Task: estimate the DD-PBE0 on HSE06 geometries result for Fe on Ga's site next to interstitial N in wurtzite GaN in P63mc (charge +2, spin 2, about C1 symmetry, nucleus: Ga with 4 N at 1.93 to 1.96 Å, 3.18 Å from the atom with the most spin) (remark: may be spin-contaminated; the isotropic part lacks core polarization).
Answer: isotropic hf interaction constant a of ⁶⁹Ga 8.29 MHz and b(⁶⁹Ga) (axial hf term, A∥ = a + 2b) 1.30 MHz

Task: estimate the r2SCAN on HSE06 geometries result for the point defect Ti_Ga in beta-Ga2O3 in C2/m, No. 12 (charge 0, spin 1/2, on the Ga site with 6 O at a mean 2.00 Å, about Cs symmetry, nucleus: Ga with 4 O at 1.83 to 1.87 Å, 3.32 Å from the atom with the most spin) (remark: the isotropic part lacks core polarization; in a test radical the isotropic part was over 25% off the all-electron value).
Answer: isotropic hf interaction constant a of ⁶⁹Ga 14.2 MHz and b(⁶⁹Ga) (axial hf term, A∥ = a + 2b) 0.62 MHz

Task: estimate the r2SCAN on HSE06 geometries result for the Te_P–Si_Ga center in cubic GaP (charge +1, spin 1/2, about C3v symmetry, nucleus: Ga with 4 P at 2.35 to 2.37 Å, 3.35 Å from the atom with the most spin, mean of 3 alike) (remark: this charge is never the stable one; the isotropic part lacks core polarization; in a test radical the isotropic part was over 25% off the all-electron value).
Answer: isotropic hf interaction constant a of ⁶⁹Ga 77.2 MHz and b(⁶⁹Ga) (axial hf term, A∥ = a + 2b) 1.00 MHz

Task: estimate the hybrid DFT (HSE06) result for the V_As–Be_Ga center in zinc-blende GaAs in F-43m, No. 216 (charge +1, spin 1/2, about Cs symmetry, nucleus: Ga with 4 As at 2.45 to 2.47 Å, 4.04 Å from the atom with the most spin) (remark: this charge is never the stable one; the isotropic part lacks core polarization).
Answer: isotropic hf interaction constant a of ⁶⁹Ga 66.5 MHz and b(⁶⁹Ga) (axial hf term, A∥ = a + 2b) 4.85 MHz